Computed values

PtAu3 in R-3m, No. 166 by OFR2 -> DOS near EF (about ±0.4 eV) 0.394 states/eV per atom
MnCu4ZnInGa in P4mm, No. 99, SL with (m, n) = (2, 2) by r²SCAN -> DOS near EF (about ±0.4 eV) 0.300 states/eV per atom, spin polarisation in the vicinity of the Fermi level -19.23 %, maximum spin magnetic moment on a single atom 3.862 Bohr magnetons
SrCaPd4Al2 in Pmm2, No. 25, SL with (m, n) = (1, 1) by r²SCAN -> DOS near EF (about ±0.4 eV) 0.352 states/eV per atom
Zr2TaVN2 in P4mm, No. 99 by HLE17 -> DOS near EF (about ±0.4 eV) 0.522 states/eV per atom
Pd3Cu2Sb in Cmmm by r2SCAN+SOC -> DOS near EF (about ±0.4 eV) 0.355 states/eV per atom
AmOBr in P4/nmm, No. 129 by r²SCAN (remark: doubtful) -> DOS near EF (about ±0.4 eV) 0.782 states/eV per atom, spin polarisation in the vicinity of the Fermi level 100 %
U2SbAsSe2 in P2_1/m, No. 11, SL with (m, n) = (2, 2) by HSE -> DOS near EF (about ±0.4 eV) 0.352 states/eV per atom, spin polarisation in the vicinity of the Fermi level 53.10 %, maximum spin magnetic moment on a single atom 2.490 Bohr magnetons
MoSi2-type Ti2Zn by DFT-LDA -> DOS near EF (about ±0.4 eV) 0.941 states/eV per atom
LiCu2Pd2In in P-4m2, No. 115, SL with (m, n) = (2, 2) by vdW-DF -> DOS near EF (about ±0.4 eV) 0.346 states/eV per atom
TiGaRuIr in F-43m, 1 + 1 superlattice by optB86b-vdW -> DOS near EF (about ±0.4 eV) 0.282 states/eV per atom
TaNbB3 in C2/m, No. 12, SL with (m, n) = (2, 2) by r2SCAN-L -> DOS near EF (about ±0.4 eV) 0.279 states/eV per atom
A15 Nb3Sn in Pm-3n, No. 223 by TM (remark: doubtful: the average over energy may be far from the value at the Fermi level itself, and can even change the other way) -> DOS near EF (about ±0.4 eV) 1.170 states/eV per atom
ZrIr2Sn in Cmcm, No. 63 by vdW-DF-cx -> DOS near EF (about ±0.4 eV) 0.451 states/eV per atom
Ir2Co2SiGe in P4mm, No. 99, SL with (m, n) = (1, 1) by GGA-PBEsol -> DOS near EF (about ±0.4 eV) 1.084 states/eV per atom, spin polarisation in the vicinity of the Fermi level -17.12 %, maximum spin magnetic moment on a single atom 0.591 Bohr magnetons
V3Mo3Sn2 in R32, No. 155, SL with (m, n) = (1, 1) by PBEsol+SOC -> DOS near EF (about ±0.4 eV) 0.599 states/eV per atom
Mg2CoZn3 in R-3m by r²SCAN -> DOS near EF (about ±0.4 eV) 0.444 states/eV per atom